Calculated properties

the gas-phase reaction Al(N(CH3)2)Br2 → Al(N(CH3)2)Br + Br
functional: a collision-limit estimate on r2SCAN-D4//PBE0-D3(BJ) with Lindemann falloff
remark: not checked against measurements
log10 of an upper bound on the rate constant in s⁻¹ (300 °C, in 100 Pa of N2): -20.6

N on O's site in amorphous InGaZnO4, at an O site originally bonded to In at 2.05 Å, In at 2.06 Å, In at 2.12 Å
functional: HSE06 hybrid DFT
remark: a learned potential made the glass; not checked against measurements, and a related check on crystals missed; a single hole may be bound too weakly; one site in one model
transition level below conduction band (0/-1): 0.61 eV
transition level above valence band (0/-1): 1.80 eV

pyridine adsorbed on GaN(0001), with NH2 on three in four of the top Ga atoms and NH3 on the rest, adsorbed as the whole molecule, 0.95 per square nanometre
functional: rev-vdW-DF2//r2SCAN+rVV10
remark: not checked against measurements; the slab has an unscreened polarization field
adsorption energy (negative if bound): -0.43 eV

gas-phase reaction CH3CH2CCH → CH2CCH + CH3
functional: RPBE//PBE0-D3(BJ)
reaction enthalpy at 298 K: 282.2 kJ/mol

amorphous MoO3 with 4.1 OH per nm² (a model of molybdenum's native oxide), reaction [C2H3O2]* + HfCl4 → Cl* + [C2H3O2]HfCl3* at a full inhibitor layer of acetic acid (bound by AcOH + OH* → C2H3O2* + H2O; 4.1 per nm²), less one molecule per cell,, 1.46 nm² cell, gas at 10 Pa
functional: transition-state theory on optB88-vdW//r2SCAN+rVV10
remark: not checked against measurements; a structure isn't fully relaxed; one patch of a glass that a learned potential made; other bonds change too; the product can fall back, so it assumes a further step that takes 1 s; the reference layer relaxed to a lower form; with estimated vibrations
log10 of the net rate per site in s⁻¹, ignoring competing reactions (150 °C): 2.0
log10 of the net rate per site in s⁻¹, ignoring competing reactions (250 °C): -1.1
log10 of the net rate per site in s⁻¹, ignoring competing reactions (350 °C): -3.1

Al on Zn's site with added H near the interface of amorphous HfO2 on amorphous InGaZn4O7, 0.1 Å into the amorphous InGaZn4O7 from interface 1
functional: HISS
remark: one site in one model; not checked against measurements
binding energy (positive if bound) relative to a free H atom (Fermi level at the VBM of amorphous InGaZn4O7): 5.92 eV
binding energy (positive if bound) relative to a free H atom (Fermi level at mid-gap of amorphous InGaZn4O7): 4.22 eV
binding energy (positive if bound) relative to a free H atom (Fermi level at the CBM of amorphous InGaZn4O7): 2.53 eV

a-InGaO (In:Ga = 1:1), O atom (bonded to 2 In and 1 Ga; 3.15 Å from the defect) at an O vacancy holding two H (charge +2; as one H on metal and a hydroxyl; the missing O was bonded to 1 In and 2 Ga; nearest metals Ga at 1.6 Å, In at 2.1 Å, Ga at 2.7 Å, Ga at 3.0 Å and In at 3.2 Å)
functional: r2SCAN meta-GGA
remark: such values missed their lab check; a learned potential made the glass; the sign means little, as η is near 1
quadrupole coupling C_Q of ¹⁷O: 4.21 MHz
field-gradient asymmetry η: 0.96

tetragonal (P42/nmc) HfO2 doped with 6.25 at.% Ti (cation basis), on a (111) polar-phase template at -2% epitaxial strain, in its own energetically favored orientation, one Hf30Ti2O64 quasirandom configuration
functional: DFT-LDA
remark: not checked against measurements; the tetragonal cell is distorted, and is tetragonal only on average
mean optical permittivity: 5.15

BHI adsorbed on Cu(111)
functional: RPBE//rev-vdW-DF2
remark: the same calculation in rev-vdW-DF2 missed its lab check; some starts fell apart, so it may be short-lived
formation energy (against BH3(g), HI(g) and H2(g)): -0.84 eV

EtSH adsorbed on bare bixbyite In2O3(111), adsorbed as the whole molecule, 0.56 per square nanometre
functional: RPBE-D3//r2SCAN+rVV10
remark: not checked against measurements; at best metastable, as a reacted form is lower in r2SCAN+rVV10
adsorption energy (negative if bound): -0.84 eV

monolayer MoSe2 on a polar monolayer of α-In2Se3-type Ga2Se3, 2×2 on √3×√3 cells, rotated by 30°, the polar layer strained to fit, the polar layer's dipole towards MoSe2, which lies on its fourfold side
functional: r2SCAN+rVV10
remark: not checked against measurements
valence band offset (MoSe2's edge minus the polar layer's): -0.329 eV
valence band edge of MoSe2 relative to the vacuum below the polar layer: -6.773 eV
conduction band edge of MoSe2 relative to the vacuum below the polar layer: -5.189 eV

transition state in the aqueous cleavage of the Ga-O bond of Ga(OH)2(H2O)-OZn(OH)(H2O)2 (a cluster model of an oxide of In, Ga, Zn or Sn, such as IGZO or ITO) by acid hydrolysis with H3O⁺, 3 further explicit waters, etchant at 1 mol/L, hydrolysis; at this point: Ga-O breaks
functional: ωB97M-V/SMD//B3LYP-D4
Ga-O Wiberg bond order (bond to the leaving group): 0.10
intrinsic atomic orbital charge on the central Ga: 1.37 e
intrinsic atomic orbital charge on the leaving O: -1.03 e